dissociative electron attachment to gas-phase CuF(OH) producing CuF⁻ and OH by PBE0-D3(BJ)//ωB97X-D3(BJ) (remark: not checked against measurements; the double hybrid and the other functionals disagree) => thermochemical threshold E$_{th}$(0 K) 1.60 eV
amorphous InGaZnO_x (In/Ga/Zn molar ratio 1/3/2), nearest metal to an H on metal at an O vacancy holding two H (charge 0) by r2SCAN ΔSCF (remark: not checked against measurements; a learned potential made the glass; some sites aren't minima in HSE06; some sites include a lasting rearrangement of the glass) => mean shift in Ga 2p core-electron binding energy (ΔCEBE) across 8 sites where the atom is gallium, measured from that element's average in the defect-free film 0.07 eV, min. ΔBE(Ga 2p) (8 Ga sites, vs. mean Ga BE of the defect-free film) -0.38 eV, Ga 2p BE shift vs. the defect-free film's Ga mean (highest of 8 sites occupied by Ga) 0.54 eV, intersite spread in the chemical shift of the Ga 2p photoelectron binding energy (1σ, restricted to the 8 sites where that atom is Ga) 0.33 eV
clean GaAs(110) slab, surface Ga atom (bonded to 3 As, and to O of the adsorbate; 0.5 Å below the adsorbate-free surface's top heavy atom; one of 2 alike) beside reacted O3 (split into O2 (on As and Ga) and O (on Ga)), coverage = 0.74/nm2 by HSE06 ΔSCF on r2SCAN+rVV10 geometries (remark: its lab check passed, but had no case like this; its calibration, in a metal, may not carry over; other products may be lower) => Ga 2p3/2 XPS peak position on a binding-energy scale zeroed at the adsorbate-free surface's vacuum level and calibrated with one measured line 1122.09 eV
gaseous Nb(OH)2, name: dihydroxoniobium by B2GP-PLYP-D3(BJ)//ωB97X-D3(BJ) (remark: the doublet is spin-contaminated, so the true gap may differ much) => electronic energy difference E(doublet) − E(quartet) 0.53 eV
C1 Si1 (space group P6$_{3}$mc), 1/3[1-100](0001) slip, 6H polytype, glide-set plane, electron-doped to a carrier density of 2×10²⁰ cm⁻³ by r2SCAN meta-GGA (remark: not checked against measurements) => unstable SFE with out-of-plane relaxation only 3082 mJ/m², u$_{max}$/u$_{slip}$ on the γ-line, with relaxation only perpendicular to the slip plane 0.5, ideal shear strength (atoms relaxed only normal to the slip plane) 55.12 GPa, generalised stacking fault energy at complete slip, with relaxation restricted to the normal direction -9.4 mJ/m²
CH$_{2}$C(O)CHCC* → CCCHCO* + CH$_{2}$* on Ru(10-11) by RPBE//rev-vdW-DF2 (remark: not checked against measurements) => reaction energy for separately adsorbed reactants and products 0.09 eV
neutral C atom interacting with a neutral Tl atom in vacuum, lowest state found, head-on (180° c.m. scattering), c.m. energies by scalar-relativistic r2SCAN (remark: not checked against measurements) => r$_{min}$(E = 300 eV) 0.672 Å, r$_{min}$(E = 1000 eV) 0.461 Å, r$_{min}$(E = 3000 eV) 0.3051 Å
P substituting for Si at the Σ11 (113)[1-10] symmetric tilt grain boundary in fluorite NiSi2, one solute atom per 0.72 nm² by DFT (PBEsol) (remark: not checked against measurements) => segregation energy at the most stable site, relative to a substitutional site in bulk NiSi$_{2}$ (negative = favorable segregation) -0.56 eV
Rh_4 on clean RuAl(110), lowest-energy geometry found, no chemical reaction with the support by r2SCAN+rVV10 (remark: this method missed its lab check; a larger cell may hold a lower, longer shape; the program warned about an electronic state; the slab's magnetism may be an artefact) => cluster binding energy per atom vs. separated adatoms on the surface (positive = bound) 0.35 eV, energy to remove one atom from the cluster as an isolated adatom 0.28 eV, formation energy per atom with respect to bulk metal 0.61 eV, binding energy per atom relative to free atoms (positive = bound) 5.18 eV, E_2 + E_2 − E$_{N}$ (adsorbed clusters, N the total number of atoms) 0.55 eV
Cu$_{2}$O(100) with bridging OH at an areal density of 5.6/nm², standing in for copper's native oxide, 3-hexyne adsorbed, supercell area of 1.43 nm² by HSE06-D3(BJ)//r2SCAN+rVV10 (remark: not checked against measurements) => molecular adsorption energy (negative if bound) -0.84 eV
α-quartz GeO$_{2}$ (space group P3$_{1}$21), P incorporated on the O sublattice ($\mathrm{P_{O}}$) by r2SCAN with HSE06 band edges (remark: the host's gap may be too narrow; this method missed its lab check) => charge-state transition level (+1/0) referenced to the VBM 3.33 eV, charge-state transition level (+1/0) under the CBM 2.16 eV, charge-state transition level (0/−1) referenced to the VBM 4.22 eV, charge-state transition level (0/−1) under the CBM 1.26 eV
amorphous Ga-Zn oxide (Ga:Zn = 1:1), Zn atom (neighbours O at 2.03, 2.03, 2.03 and 2.18 Å; H at 1.81 Å; nearest metal Ga at 3.03 Å; 1.81 Å from the defect) at interstitial H (charge 0; as H on metal; nearest metals Zn at 1.7 Å, Zn at 1.8 Å, Ga at 3.2 Å, Ga at 3.3 Å and Ga at 3.3 Å) by HSE06 on r2SCAN geometries (remark: a learned potential made the glass; the structure isn't a minimum in HSE06; this form is never the stable one in HSE06) => spin-up minus spin-down s-electron count in the atomic PAW sphere 0.002 electrons, n$_{p}$↑ − n$_{p}$↓ within the atomic PAW sphere 0.016 electrons, on-site d spin population (PAW sphere) 0.037 electrons
free-standing (100) slab of polar orthorhombic (Pca21) ZrO$_{2}$ with 6 cation layers, Al-doped in the outermost cation plane, 2 Zr replaced and 1 O removed per 1×2 cell of 51 Å², no adsorbates, polar axis c by r2SCAN+rVV10 (remark: this method missed its lab check; includes the doped film's leaving its phase with the dopants in the middle) => Al segregation energy ΔE$_{seg}$ (mid-film reference, negative when energetically preferred) -0.675 eV per Al
neutral Si atom interacting with a neutral Cd atom in vacuum, state: lowest found, energy reference: free atoms by scalar-relativistic Hartree-Fock (remark: not checked against measurements) => potential energy of interaction with the atoms 0.5 Å apart 1257.2 eV, potential energy of interaction with the atoms 0.6 Å apart 726.7 eV, potential energy of interaction with the atoms 0.7 Å apart 449.8 eV, potential energy of interaction with the atoms 0.8 Å apart 285.1 eV, potential energy of interaction with the atoms 0.9 Å apart 175.3 eV, potential energy of interaction with the atoms 1 Å apart 109.2 eV
bare TiN(100), ordered monolayer of the phosphonic acid C4H11O3P (R-PO(OH)2 → RPO3* + H2, R = butyl), 3.2 molecules per nm², 2 per cell by rev-vdW-DF2 (remark: this kind of calculation missed its lab check; such changes were mostly too negative) => work-function modification Δϕ due to the coating 0.82 eV
NH$_{2}$-terminated α-cristobalite SiO$_{2}$(101) (4.9 NH$_{2}$/nm²), band of the scissor of NH2 bonded to Hf and Si (one mode per cell) at the reacting site after the step N-H* + Hf(NEtMe)4 → N-Hf(NEtMe)3* + HNEtMe, simulation cell of 1.6 nm² by DFT (PBEsol) (remark: not checked against measurements; one of several forms of this termination; the product may have lower forms; rough, from few k-points) => I$_{IR}$ per cell (in-plane, x + y) 2.0 km/mol
Al$_{0.67}$Sc$_{0.33}$N (wurtzite), Gd content 8.33% of cation sites, fully relaxed, one Al$_{28}$Sc$_{16}$Gd$_{4}$N$_{48}$ SQS, lowest unconstrained polarization switching pathway found for 48 f.u. by r2SCAN+rVV10 (remark: not checked against measurements) => activation barrier for ferroelectric switching 62.6 meV per formula unit
O vacancy near the amorphous HfO$_{2}$/amorphous SiO$_{2}$ interface, at a depth of 0.3 Å in amorphous HfO$_{2}$ from interface 1, with 1 Hf and 1 Si nearest neighbors by HSE06 hybrid DFT (remark: one site in one model) => total spin magnetic moment (q = +2) 0.00 μB, minimum cross-vacancy Si-Hf distance, q = +2 3.55 Å
beta-Si$_{3}$N$_{4}$, complex of antisite Si on the N sublattice and antisite Si on the N sublattice ($\mathrm{Si_{N}}$–$\mathrm{Si_{N}}$), charge 0, on the N site with 3 Si at 1.73 Å, atom: N with 3 Si at 1.76 Å, 3.1 Å from the defect by HSE06 ΔSCF on r2SCAN geometries (remark: such values missed their lab check) => N 1s core-level shift relative to the same site in the perfect crystal 0.35 eV, ΔE$_{B}$(N 1s) relative to the perfect-crystal N site average 0.05 eV
bare, unpassivated (001) surface of the C54 polymorph of TiSi$_{2}$, Mo atom (bonded to 2 O and 2 Cl, and to 2 Si and Ti of the surface) of intact adsorbed MoO2Cl2, coverage = 0.64/nm2 by RPBE ΔSCF on r2SCAN+rVV10 geometries (remark: not checked against measurements; the thin slab distorts; the surface is metastable, as it has a lower form; partly dissociated, with a bond stretched by over 18%; at best metastable, as a reacted form is lower; less sure for a transition metal in a compound) => Mo 3d5/2 core-level shift relative to Mo bonded to 2 O and 2 Cl in gas-phase MoO$_{2}$Cl$_{2}$ after adding the work function of the adsorbate-free surface -7.17 eV
Re3N (space group P-6m2) by RPBE (remark: not checked against measurements) => Sharvin conductance per unit area through the (0001) plane 0.976 ×10¹⁵ S/m², Sharvin conductance per unit area through the (10-10) plane 0.716 ×10¹⁵ S/m², Sharvin conductance per unit area through the (11-20) plane 0.725 ×10¹⁵ S/m², Sharvin conductance per unit area through the (10-11) plane 0.805 ×10¹⁵ S/m², orientation-averaged ballistic conductance per unit area 0.870 ×10¹⁵ S/m²
hexagonal La$_{2}$O$_{3}$ (space group P-3m1), complex of H in an interstitial position and a native O interstitial ($\mathrm{H_{i}}$–$\mathrm{O_{i}}$), charge state 0, total spin 1/2, point group approx. Cs by HSE06 hybrid DFT (remark: this charge is never the stable one) => net spin magnetization summed over all H sites 0.01 electrons, net spin magnetization summed over all La sites 0.01 electrons, net spin magnetization summed over all O sites 0.97 electrons
the gas-phase ligand exchange RhCl3 + BH3 → RhHCl2 + BH2Cl by transition-state theory with Eckart tunneling on ωB97M-V//ωB97X-D3(BJ) (remark: not checked against measurements; in ωB97M-V at 300 °C it's limited by collisions, so only an upper bound; a ground state's spin is unsure; part of the path wasn't followed, so the barrier may be higher; needs a change of spin, so may be far slower; overstated, as the saddle lies below the reactants) => log10(k$_{∞}$/k$_{coll}$) at 100 °C on the singlet surface 0.0, log10(k$_{∞}$/k$_{coll}$) at 200 °C on the singlet surface 0.0, log10(k$_{∞}$/k$_{coll}$) at 300 °C on the singlet surface 0.0, log10(k$_{∞}$/k$_{coll}$) at 400 °C on the singlet surface 0.0
Si1 Ti1 (space group Pnma), one C atom captured by the Ti monovacancy, C with 2 Si and 3 Ti neighbors, including vacancy formation, C and Ti chemical potentials from diamond and pure Ti by r2SCAN+rVV10 on rescaled r2SCAN geometries (remark: not checked against measurements) => solution energy without ZPE correction 4.67 eV
amorphous InGaZnO_x (In/Ga/Zn molar ratio 1/1/2), O atom (of a hydroxyl; neighbours Ga at 2.04 Å (which has 5 O), Zn at 2.12 Å (4 O), Zn at 2.16 Å (4 O); H at 0.969 Å; 0.97 Å from the defect) at interstitial H (charge -1; as a hydroxyl; nearest metals Ga at 2.3 Å, Zn at 2.4 Å, Zn at 2.5 Å, Zn at 2.5 Å and In at 3.1 Å) by r2SCAN ΔSCF (remark: a learned potential made the glass; it may ionize in a larger cell; metals trap two of the electrons, and in HSE06 such forms are almost never as stable as charge +1; without the cell's charged background, about 0.2 eV higher per unit of positive charge) => ΔBE(O 1s) relative to the O mean in the defect-free film 1.87 eV
F⁻ formation from gas-phase GeF$_{2}$⁻ by neutral loss of GeF by ωB97M-V//ωB97X-D3(BJ) (remark: not checked against measurements) => ΔE of dissociation at 0 K 3.01 eV
gas-phase dissociation nBuSH⁺ → CH2CH2SH⁺ (rearranged) + C2H5, parent molecule: 1-butanethiol by ωB97M-V//ωB97X-D3(BJ) (remark: not checked against measurements) => ΔE of dissociation at 0 K 1.37 eV
gas-phase dissociative ionization e⁻ + GaCl2(dmae) → GaCl(dmae) + Cl⁺ + 2 e⁻, dmae: 2-dimethylaminoethoxo by r2SCAN-D4//ωB97X-D3(BJ) (remark: not checked against measurements) => thermochemical threshold E$_{th}$(0 K) 17.50 eV
H-terminated Si(100)-(2×1) (one H per dimer atom), surface Si atom (bonded to H and 2 Si, and to Si of the adsorbate; 0.6 Å above the adsorbate-free surface's top heavy atom) beside reacted SiCl2 (inserted into a surface Si-Si bond), coverage = 0.85/nm2 by r2SCAN ΔSCF on r2SCAN+rVV10 geometries (remark: its lab check passed, but had no case like this; other products may be lower) => Si 2p3/2 XPS peak position on a binding-energy scale zeroed at the adsorbate-free surface's vacuum level and calibrated with one measured line 104.02 eV, Si 2p3/2 core-level shift with respect to the substrate line 0.17 eV, initial-state component of the Si 2p3/2 binding energy shift with respect to the substrate line -0.15 eV, relaxation contribution to the Si 2p3/2 chemical shift with respect to the substrate peak 0.32 eV
monoclinic ZrO$_{2}$, W incorporated on the Zr sublattice ($\mathrm{W_{Zr}}$), total spin moment of 1 μB in the +1 charge state and 2 μB in the 0 charge state by HISS (remark: such barriers missed their lab check, and real ones can be far lower) => Marcus-theory energy barrier to electron capture, initial charge +1 0.30 eV
bond-breaking step that turns adsorbed AlF$_{3}$ into adsorbed AlF$_{2}$ plus fluorine adatom on Al/Co-terminated CoAl(110) by RPBE//rev-vdW-DF2 => intrinsic activation energy of the surface step, from the adsorbed reactant 0.70 eV, E$_{TS}$ relative to the gas-phase reactant -0.50 eV
Ti single atom on free-standing 1L h-BN with a four-atom vacancy cluster (one N plus three neighbours) whose 6 rim atoms are substituted by O by RPBE on r2SCAN+rVV10 geometries (remark: not checked against measurements) => permeation barrier across the sheet, referenced to the landing site 0.28 eV